Calculated properties

[r²SCAN on r²SCAN+rVV10 geometries] pristine am-InGaZnO4 surface, surface O atom (bonded to H and 2 Ga; 0.4 Å below the adsorbate-free surface's top heavy atom) beside reacted EtSH (split into C2H5S (on Zn) and H (on O)), adsorption density 0.86 nm⁻² (remark: one small patch, and a learned potential made the glass; other products may be lower): Bader charge of O (ground state) = -1.26 e, Bader charge of O (with the core hole, counting its charge) = -0.97 e
[optB88-vdW//rev-vdW-DF2] CH3C-precovered Rh(111) (6.0 CH3C per nm²) with adsorbed CH3CO, periodic surface cell of 1.01 square nanometres (remark: the same calculation in rev-vdW-DF2 missed its lab check on clean surfaces): formation energy (against CH4(g), H2O(g) and H2(g)) = 1.57 eV, change in adsorption energy from the clean surface (positive if weaker) = 0.22 eV
[r²SCAN + T-matrix and Boltzmann transport] wurtzite AlN (P6_3mc), As on the N site (As_N), q = +2, 2 unpaired e⁻, directional avg., excl. free-carrier scattering (remark: this method missed its lab check on dopants that give free carriers; the defect's scattering is probably a little low; leaves out scattering by the defect's spin or reorientation; rough, as its electronic state depends on the k-points): threshold defect concentration (lowering the lattice thermal conductivity at 300 K by 10%) = 1.2e+18 cm⁻³, threshold defect concentration (lowering the lattice thermal conductivity at 300 K by 50%) = 2.2e+19 cm⁻³
[B3LYP-D4/C-PCM] intermediate in the aqueous oxidation of the Si-Si bond of Si(OSiH3)3-SiH3 (a cluster model of silicon under its native oxide) by HO2⁻, 3 further explicit waters, etchant at 1 mol/L, multistep oxidation; at this point: adduct: Si-Si distance (bond to the leaving group) = 2.363 Å
[GGA-PBEsol] N_O point defect in a-HfO2 sandwiched by W(110) contacts, 1.1 Å from the outermost electrode layer at interface 1, site with 1 Hf + 3 W nearest neighbours, areal density 8.8×10¹³ cm⁻² (remark: one site in one model; not checked against measurements): formation energy at the electrode's Fermi level (against N2 molecules and O2 molecules) = 1.69 eV
[ωB97X-D3(BJ)] prereaction complex for the ligand exchange In(CH3)3(g) + Al(CH3)2Cl(g) → In(CH3)2Cl(g) + Al(CH3)3(g), singlet state: Al-C distance (bond that the reaction forms) = 2.08 Å, Al-C Mayer bond order (bond that the reaction forms) = 0.71
[PBEsol ΔSCF on r²SCAN+rVV10 geometries] Si(100)-(2×1):H,OH with one of each on every dimer and all OH along the same edge of the row, surface O atom (bonded to H and Si, and to Ga of the adsorbate; donating an H bond to O; level with the adsorbate-free surface's top heavy atom) beside intact adsorbed GaEt3, adsorption density 0.85 nm⁻² (remark: its lab check passed, but had no case like this): core-level O 1s binding energy (from the vacuum level of the adsorbate-free surface, calibrated to one measured line) = 536.86 eV
[r²SCAN+rVV10] β-Si3N4(0001) with 6.0 NH2 and 6.0 NH per nm², reaction N-SiH(NMe2)2* + N2H4 → N-SiH(NMe2)(NHNH2)* + HNMe2 (co-reactant's ligand exchange; following N-H* + SiH(NMe2)3 → N-SiH(NMe2)2* + HNMe2; the grafted Si is bonded to one NH of the surface), 1.50 nm² cell (remark: this method missed its lab check on barriers; a higher saddle may lie on the way): activation barrier (from the adsorbed state) = 1.55 eV, transition-state energy (relative to the separated reactants) = 1.04 eV, reverse barrier (from the adsorbed products) = 1.29 eV, overall barrier (largest rise from any state to a later one, desorption included) = 1.55 eV
[HSE06 ΔSCF on r²SCAN+rVV10 geometries] clean m-HfO2(-111), surface Hf atom (bonded to 6 O, and to O of the adsorbate; 1.3 Å below the adsorbate-free surface's top heavy atom) beside the adsorbed product of the step MoO2Cl2 → MoO2Cl* + Cl*, adsorption density 0.76 nm⁻² (remark: its lab check passed, but had no case like this; its calibration, in a metal, may not carry over; the product may have lower forms; less sure for a transition metal in a compound): core-level Hf 4f7/2 binding energy (from the vacuum level of the adsorbate-free surface, calibrated to one measured line) = 21.79 eV
[ωB97M-V//ωB97X-D3(BJ)] gas-phase dissociative electron attachment e⁻ + CHF2CHF → CHF=CHF + F⁻, parent molecule: 1,2,2-trifluoroethyl radical (remark: not checked against measurements): thermochemical threshold energy at 0 K = -0.92 eV
[rev-vdW-DF2//r²SCAN+rVV10] β-ZrF4(100) surface, ligand transfer F* + AlCl(CH3)2 → Cl* + AlF(CH3)2, which hands Cl to a top Zr atom (originally bonded to 6 F; already with 1 Cl in place of as many F), in-plane supercell area: 1.54 nm2 (remark: r2SCAN+rVV10 missed its lab check on barriers; a higher saddle may lie on the way; a lower path may exist): activation barrier (from the adsorbed state) = 0.62 eV, transition-state energy (relative to the separated reactants) = -0.82 eV, reverse barrier (from the adsorbed products) = 0.49 eV, overall barrier (largest rise from any state to a later one, desorption included) = 1.89 eV
[HSE06 (partly with r²SCAN force constants) + T-matrix and Boltzmann transport] cubic GaP, Ge on the Ga site (Ge_Ga), charge state +1, free-carrier scattering neglected, defect concentration 1 × 10²⁰ cm⁻³ (remark: the same calculation in r2SCAN missed its lab check on dopants that give free carriers): mean phonon-defect scattering rate from the mass change alone (0.5 THz) = 1.5e-05 ns⁻¹, mean phonon-defect scattering rate from the mass change alone (1 THz) = 0.00028 ns⁻¹, mean phonon-defect scattering rate from the mass change alone (1.5 THz) = 0.0018 ns⁻¹, mean phonon-defect scattering rate from the mass change alone (2 THz) = 0.0088 ns⁻¹, mean phonon-defect scattering rate from the mass change alone (3 THz) = 0.16 ns⁻¹
[CCSD(T)//ωB97X-D3(BJ)] electron-impact fragmentation of OsI2 gas into the cation OsI⁺ and the atomic anion I⁻ (remark: not checked against measurements): thermochemical threshold energy at 0 K = 8.17 eV
[TASK] YRh2Si2 (I4/mmm) (remark: not checked against measurements): Fermi surface area summed over both spins = 20.2 Å⁻², mean Fermi velocity = 6.14 ×10⁵ m/s, density of states at the Fermi level = 0.459 states/(eV atom)
[B2GP-PLYP-D3(BJ)//ωB97X-D3(BJ)] O⁻ production by DEA to gas-phase TeO2F2 with TeOF2 as the neutral fragment (remark: not checked against measurements): thermochemical threshold energy at 0 K = 0.39 eV
[B2GP-PLYP-D3(BJ)//ωB97X-D3(BJ)] dissociative ionization of gaseous MoOBr4 into MoOBr3 + Br⁺ + 2 e⁻ by electron impact (remark: not checked against measurements): thermochemical threshold energy at 0 K = 13.29 eV